Calculated properties

Q: What does optB88-vdW on rev-vdW-DF2 geometries give for an ordered monolayer of the phosphonic acid C6H6F9O3P (R-PO(OH)2 → RPO3H* + ½ H2, R = 1H,1H,2H,2H-perfluorohexyl) on clean Co(0001) single-crystal surface (3.17 molecules per square nanometre, with 1 in the computational cell) (remark: not checked against measurements; uncertain by about 0.2 μB)?
A: The m_spin(coated FM slab) − m_spin(uncoated FM slab) is 0.0 μB per molecule.

Task: estimate the optB88-vdW on rev-vdW-DF2 geometries result for an ordered monolayer of the carboxylic acid C7H5F9O2 (R-COOH → RCOO* + ½ H2, R = 1H,1H,2H,2H-perfluorohexyl) on clean Ni(111) single-crystal surface (2.4 molecules per square nanometre, with 1 in the computational cell) (remark: not checked against measurements; uncertain by about 0.2 μB).
Answer: m_spin(coated FM slab) − m_spin(uncoated FM slab) 0.2 μB per molecule